According to DD-PBE0 + transition-state theory with r2SCAN prefactors, an O vacancy holding one H in amorphous In-Zn oxide (In:Zn = 1:2) (site average) (remark: a learned potential made the glass; not checked against measurements; in r2SCAN it would probably ionise first at some sites) has a lg(k/s⁻¹) for the lowest-barrier H jump from metal to metal at 100 °C in charge state +1 of -8.5, a lg(k/s⁻¹) for the lowest-barrier H jump from metal to metal at 250 °C in charge state +1 of -2.2 and a lg(k/s⁻¹) for the lowest-barrier H jump from metal to metal at 400 °C in charge state +1 of 1.3.